Calculations on the F–S complex (FO–SO) in monoclinic HfO₂ (charge +1, on the O site with 3 Hf at 2.04 to 2.14 Å, atom: S with 5 Hf at 2.38 to 3.20 Å, 1 F at 2.65 Å and 7 O at 2.72 to 3.02 Å, part of the defect) with r2SCAN ΔSCF (remark: such values missed their lab check, which had only other elements) yield a S 2p XPS chemical shift vs. S on the O site (q = 0) of 0.34 eV, a S 2p initial-state CLS vs. S_O (q = 0) of 0.34 eV and a core-hole screening contribution to the S 2p binding-energy shift with respect to substitutional S_O with charge 0 of 0.00 eV. Calculations on the MnP-type NiSi(010)–rock-salt TiN(111)–MnP-type NiSi(010) trilayer with 7 atomic planes of Ti-terminated TiN (stack listed bottom to top, 4:15:4 surface unit cells, maximum strain 3.7%, twist between close-packed rows of successive crystals 5° then 5°) with r2SCAN + Landauer transport (remark: this method missed its lab check on sharp joins of pure metals; an idealized interface) yield a resistance-area product of 3.93 fΩ m², an average electron reflection coefficient of 69.0 % and a specific Landauer conductance (per unit area) of 0.1756 ×10¹⁵ S/m². Calculations on electron-induced ion-pair dissociation of gaseous SnH₃ into H⁻ and a weakly bound SnH₂⁺ complex with B2GP-PLYP-D3(BJ)//ωB97X-D3(BJ) (remark: not checked against measurements) yield a 0 K thermochemical threshold energy of 9.06 eV. Calculations on RuO₄ on hydroxylated α-quartz SiO₂(0001) with 9.7 geminal (Q2) silanols per nm² (non-dissociative adsorption, θ = 0.70 nm⁻²) with RPA@PBEsol//r2SCAN+rVV10 (remark: not checked against measurements) yield an adsorption energy E_ads (negative = exothermic) of -0.27 eV. Calculations on the reaction SiH3F* → SiH2F* + H* on Ir(211) with harmonic transition-state theory on RPBE//rev-vdW-DF2 (remark: a pose with a barely broken bond is lower; it probably has a faster way to split; no saddle was found on the path) yield a base-10 logarithm of the per-site reverse rate constant in s⁻¹ at 300 °C and unit coverages of -1.7. With r2SCAN on r2SCAN+rVV10 geometries, we obtain for a Br atom (bonded to 3 Co of the surface) of reacted HBr (split into Br (on Co) and H (on Co)) on Co(0001) (clean surface) (1.19 nm⁻² coverage) (remark: other products may be lower) a ground-state partial charge on Br from Bader analysis of -0.44 e, a q_Bader(Br) with the core hole (hole charge included) of 0.01 e and a core-hole-induced increase in the adsorbate's Bader electron count (overestimates CT) of 0.55. With DFT-HSE06, we obtain for Zr₂NiP (space group P2₁/m, No. 11) (structure optimized with r2SCAN, axes chosen so that c > a > b) a ρ×λ figure of merit (constant mean free path, from the isotropic average of the conductivity tensor) of 21.4 ×10⁻¹⁶ Ω m². With optB88-vdW//r2SCAN+rVV10, we obtain for the reaction Ta(NMe2)5 → TaC8H24N4* + C2H6N* (Ta(NMe2)5 = pentakis(dimethylamido)tantalum) on bare Mo(110) slab (surface cell area 1.12 nm²) (remark: not checked against measurements) a reaction energy to the adsorbed products relative to the separated reactants (annealed surface) of -3.11 eV. With DFT-r2SCAN, we obtain for the Σ33 (554)[1-10] symmetric tilt grain boundary in fcc Cu a nearest-neighbour Cu–Cu spacing (minimum) of 2.36 Å. Calculations on 2-atom Al cluster on the clean buckled-dimer Si(100)-p(2×2) surface (most favorable lying-down configuration) with r2SCAN+rVV10 yield a shortest Al-Al bond length in the cluster of 2.67 Å, a shortest distance to a surface Si atom of 2.45 Å, a total Bader charge of the cluster of 2.23 e, a net spin magnetization of the cluster by Hirshfeld partitioning of 0.0 Bohr magnetons and a cluster–substrate binding energy excluding the relaxation of the detached cluster (positive = bound) of 6.23 eV. With r2SCAN+rVV10, we obtain for one N2 molecule on free-standing monolayer h-BN with a triangular nine-atom hole (six B and three N) whose 9 rim atoms each carry one H (transition-state structure for through-plane transport) (remark: a lower path may be missing) a center-of-mass distance from the midplane of the sheet of 0.00 Å, an in-plane distance from the molecule's centre of mass to the defect centre of 0.43 Å, an acute angle between the molecule's axis and the sheet's normal of 27 degrees, a net Bader charge on the molecule of -0.01 e, a closest N(molecule)···H(sheet) contact of 2.44 Å and a N-N bond length in the molecule of 1.100 Å. With r2SCAN+rVV10//rev-vdW-DF2, we obtain for CHCHC(a) → CCHC(a) + H(a) on the Al-terminated (110) face of Al₃Ta (remark: not checked against measurements) a Δ_rE for separately adsorbed species of 0.72 eV.